DFT results

crystal, space group, case, measured, functional, result
SmNi2Sb2(201) surface, P4/nmm, NM calculation, -, r²SCAN, E_vac − E_F 3.95 eV
SrCu2O4, I4_1/a, -, -, "r2SCAN+rVV10, harmonic", "minimum optical phonon frequency at q = 0 (r2SCAN, imaginary given as negative) 146 cm-1; r2SCAN frequency of the highest-lying Γ phonon before the LO-TO correction 685 cm-1; lowest cell-doubling phonon frequency (r2SCAN, negative if imaginary) 76 cm-1; max. imag. phonon freq. (r2SCAN, listed as negative, 0 if none) 0 cm-1; maximum phonon wavenumber at the r2SCAN level 689 cm-1; r²SCAN mean phonon frequency 361 cm-1"
Y2Pd3Au4(001) surface, Cmcm, -, -, r²SCAN, E_vac − E_F 4.60 eV
LuFeAl, Amm2, -, "LuFeAl (MgZn2 type, P63/mmc): saturation moment per atom = 0.033 μB", r²SCAN, site magnetic moment (max.) 2.69 μ_B; magnetic polarization J 0.16 T; magnitude of the spin polarisation of the Fermi-level density of states 14 %; E(lowest non-FM order) − E(FM) -6 meV per magnetic atom
Bi16CdNi7O48, C2/m, -, -, r2SCAN+U, mean atomic volume 12.8 Å^3/atom
Cu24RhTi3Mo4Se32, I-42m, -, -, r²SCAN, E_f -0.47 eV atom⁻¹
InRhO3, Pnma, -, -, r²SCAN, crystal density 8.00 g/cm3; ΔE vs. competing phases 47 meV per atom; cohesive energy E_c 4.60 eV atom⁻¹
Cd2BeTe3, Cmc21, -, -, G₀W₀@r2SCAN (with r2SCAN's spin-orbit coupling added), calculated lowest direct G₀W₀ quasiparticle gap including SOC 2.35 eV; lowest direct bandgap relative to the fundamental bandgap (one-shot GW with spin-orbit interaction) 0.00 eV
NaAg5In, I-4m2, -, -, r²SCAN, net spin moment 0.00 μB per atom
ScAsTe, P4/nmm, -, -, r²SCAN, crystal density 6.12 g/cm3; ΔE vs. competing phases 73 meV per atom; cohesive energy E_c 4.14 eV atom⁻¹; electronic density of states at the Fermi level N(E_F) 0.32 per eV per atom
zinc telluride, F-43m, -, band gap = 2.3 eV (300 K), HSE, calculated energy band gap 2.32 eV
Ge(TeO3)2, P2_1/c, -, -, r2SCAN+rVV10, crystal density 5.27 g/cm3; ΔE vs. competing phases 7 meV per atom; cohesive energy E_c 4.28 eV atom⁻¹
Sc5Sn(001) surface, Cmcm, -, -, r²SCAN, surface energy 1.17 J/m^2
Cs24Cr7MoO28, P1, -, -, HSE, crystal density 4.70 g/cm3
Sc5As2Te, Pnma, -, -, r2SCAN+rVV10, elongation of the equilibrium crystal habit 1.08; flatness of the equilibrium crystal shape 1.02; relative area of the most exposed facet family in the Wulff construction 31 %; Wulff-shape surface energy Σγ_hkl A_hkl/ΣA_hkl 1.107 J/m^2; 5 nm particle formation energy -0.938 eV atom⁻¹; Wulff shape sphericity Ψ 0.96
NASICON-type calcium zirconium phosphate, -, -, -, r2SCAN+rVV10, modulus of rigidity 40 GPa; Young modulus 101 GPa